cesium silver oxide Cs3AgO [P6_3/mmc] | hybrid DFT (HSE06) | calculated direct band gap: 2.24 eV